diamond-cubic Ge, defect pair of a substitutional C dopant and a substitutional S dopant, at the measured lattice, charge +1, spin 1/2, about C3v symmetry, nucleus: S with 3 Ge at 2.40 Å, part of the defect, 3.29 Å from the atom with the most spin by PBEsol on HSE06 geometries => e²Qq/h of ³³S 23.6 MHz, atomic spin population (Voronoi partitioning) 0.015 electrons
wurtzite OZn, S replacing O, charge +1, spin 1/2, about C1 symmetry, nucleus: S with 4 Zn at 2.26 to 2.28 Å, part of the defect and with the most spin by PBEsol on HSE06 geometries (remark: this charge is never the stable one; not fully relaxed; probably depends on the cell's size; sensitive to the k-mesh) => e²Qq/h of ³³S -4.53 MHz, atomic spin population (Voronoi partitioning) 0.089 electrons
diamond cubic Si, defect pair of a substitutional Bi dopant and a substitutional S dopant, charge 0, spin 1/2, about Cs symmetry, nucleus: S with 3 Si at 2.30 to 2.33 Å, part of the defect, 2.33 Å from the atom with the most spin by r²SCAN on HSE06 geometries (remark: probably depends on the cell's size) => e²Qq/h of ³³S 26.1 MHz, atomic spin population (Voronoi partitioning) 0.032 electrons